Formula; System; Method; Remark; Result
gas-phase reaction CHF3 → CF2 + HF; -; rev-vdW-DF2//PBE0-D3(BJ); not checked against measurements; ΔrH(298 K) 233.0 kJ mol⁻¹
gas-phase reaction Hf(CH3)2Cp2 + Si(O)(OSiH3)2 → Hf(OSi(CH3)(OSiH3)2)(CH3)Cp2; "second reactant: a molecular model of a silanone, which is an Si=O; surface modeled: silica"; PW6B95-D3(BJ)//ωB97X-D3(BJ); not checked against measurements; ΔrH(298 K) -399.4 kJ mol⁻¹
gas-phase reaction RuO4 + Si(OH)2(OSiH3)2 → RuO3(OSi(OH)(OSiH3)2)(OH); "second reactant: a molecular model of a geminal silanol; surface modeled: silica"; PW6B95-D3(BJ)//ωB97X-D3(BJ); "not checked against measurements; a species has a lower, rearranged form"; ΔrH(298 K) 95.8 kJ mol⁻¹
gas-phase reaction Co(iPr-amd)2 + H2 → CoH(iPr-amd) + HiPr-amd; iPr-amd: N,N'-diisopropylacetamidinato; r2SCAN-D4//PBE0-D3(BJ); not checked against measurements; ΔH_rxn at 298 K 144.0 kJ mol⁻¹
gas-phase reaction WBr6 + SiH4 → WHBr5 + SiH3Br; -; PBE0-D3(BJ); not checked against measurements; "ΔH_rxn at 298 K -17.8 kJ mol⁻¹; reaction entropy ΔSr (298 K, 1 bar) 57 J/(mol K)"
gas-phase reaction AlH2(nPr) → AlH3 + propene; -; r2SCAN-D4//PBE0-D3(BJ); not checked against measurements; ΔH_rxn at 298 K 114.9 kJ mol⁻¹
gas-phase reaction SiHMe(OEt)2 + H2O → SiHMe(OH)(OEt) + EtOH; -; CCSD(T)//PBE0-D3(BJ); not checked against measurements; ΔH_rxn at 298 K 6.6 kJ mol⁻¹
gas-phase reaction Rh(iPr-amd)(cod) + H2 → RhH(cod) + HiPr-amd; cod: 1,5-cyclooctadiene, iPr-amd: N,N'-diisopropylacetamidinato; ωB97M(2)//PBE0-D3(BJ); not checked against measurements; ΔH_rxn at 298 K 157.5 kJ mol⁻¹